Calculations on FeNbTe2 (space group Pmna) with r2SCAN+rVV10 (remark: the magnetic order is undecided) yield a magnetic moment per atom of 0.52 μB/atom.
With DFT (r2SCAN), we obtain for Ag2AlO(BO3) (space group P-3) a magnetic moment per atom of 0.00 μB/atom.
Calculations on Ba3VO4(PO4) (space group R3m) with r2SCAN+U yield a magnetic moment per atom of 0.00 μB/atom.
With DFT (r2SCAN), we obtain for SmAuAl3 (space group I4mm) (remark: 4f moments left out) a magnetic moment per atom of 0.00 μB/atom.
Calculations on Sr2AuBi (space group Fm-3m) with r2SCAN+rVV10 yield a magnetic moment per atom of 0.00 μB/atom.
With r2SCAN+rVV10, we obtain for Mn(SCN)2 (manganese(II) thiocyanate) (space group C2/m) a magnetic moment per atom of 0.00 μB/atom.
Calculations on CdFe2S4 (space group I-4) with DFT (r2SCAN) yield a magnetic moment per atom of 0.00 μB/atom.
Calculations on CoFe3In3SnO12 (space group Cmc2_1) with r2SCAN+U (remark: the magnetic order is undecided) yield a magnetic moment per atom of 0.10 μB/atom.
Calculations on HgSc5Cr5F30 (space group I-4) with r2SCAN+U (remark: the magnetic order is undecided) yield a magnetic moment per atom of 0.07 μB/atom.
Calculations on Rb3NiO2 (space group P41212) with DFT (r2SCAN) (remark: the magnetic order is undecided) yield a magnetic moment per atom of 0.17 μB/atom.
Calculations on FePO4 (iron phosphate) (space group I-4) with r2SCANh yield a magnetic moment per atom of 0.00 μB/atom.
With DFT (r2SCAN), we obtain for Ta5N3 (space group Cm) a magnetic moment per atom of 0.00 μB/atom.
Calculations on AlHTe (space group Immm) with r2SCAN+rVV10 yield a magnetic moment per atom of 0.00 μB/atom.
With DFT (r2SCAN), we obtain for BaGa2TiO6 (space group R3) a magnetic moment per atom of 0.00 μB/atom.
With r2SCAN+U, we obtain for Ni2VO3(AsO4) (space group Cc) a magnetic moment per atom of 0.00 μB/atom.
With r2SCAN+U, we obtain for Cu2NiWO5 (space group C2/m) (remark: the magnetic order is undecided) a magnetic moment per atom of 0.00 μB/atom.